the reaction Ti(N(CH3)2)2* + H* → Ti(N(CH3)2)* + HN(CH3)2* on Al-terminated γ-TiAl(110) was studied in RPBE//rev-vdW-DF2 (remark: may include the slab's own magnetism; the saddle is only one stage's, and another may be higher; DFT didn't follow the whole path), where its activation barrier with respect to the separately adsorbed reactants equals 1.49 eV.
the reaction TiBr4* + SiH3* → TiBr3* + SiH3Br* on Si-terminated TiSi(210) (axes b < c < a) was studied in r2SCAN+rVV10//rev-vdW-DF2 (remark: the same calculation in rev-vdW-DF2 missed its lab check; a lower minimum lies just before the saddle), where its activation barrier with respect to the separately adsorbed reactants equals 0.82 eV.
the reaction Cu(acac)* + O* → Cu* + CH3C(O)2CHC(CH3)O* on Cu(111) (acac: acetylacetonate) was studied in RPBE//rev-vdW-DF2 (remark: the saddle is only one stage's, and another may be higher; DFT didn't follow the whole path), where its activation barrier with respect to the separately adsorbed reactants equals 1.89 eV.
Within rev-vdW-DF2, the reaction MoCp(CO)2(NO)* + O* → MoCp(CO)(NO)* + CO2* on Mo(110) (remark: this method missed its lab check; only an estimate, as no saddle converged) is found to have an activation barrier with respect to the separately adsorbed reactants of 2.23 eV.
the reaction Ni(dmap)2* + H* → Ni(dmap)* + Hdmap* on Ni/Si-terminated NiSi(111) (Hdmap: 1-dimethylamino-2-propanol, dmap: 1-dimethylamino-2-propoxide) was studied in r2SCAN+rVV10//rev-vdW-DF2 (remark: the same calculation in rev-vdW-DF2 missed its lab check; the saddle is only one stage's, and another may be higher; DFT didn't follow the whole path), where its activation barrier with respect to the separately adsorbed reactants equals 1.46 eV.
the surface reaction Al(CH3)3(ads) + RuCl2(CO)3(ads) → Al(CH3)3Cl(ads) + RuCl(CO)3(ads) on Ru(0001) was studied in RPBE//rev-vdW-DF2 (remark: only an estimate, as no saddle converged; further bonds break past the saddle), where its activation barrier with respect to the separately adsorbed reactants equals 0.60 eV.
the reaction NH3* + Cl* → NH2* + HCl* on Al-terminated Al3Ti(110) was studied in RPBE//rev-vdW-DF2 (remark: a lower minimum lies just before the saddle), where its activation barrier with respect to the separately adsorbed reactants equals 1.41 eV.
the reaction N(CH3)2* + NH3* → HN(CH3)2* + NH2* on W(110) was studied in r2SCAN+rVV10//rev-vdW-DF2 (remark: the same calculation in rev-vdW-DF2 missed its lab check), where its activation barrier with respect to the separately adsorbed reactants equals 0.83 eV.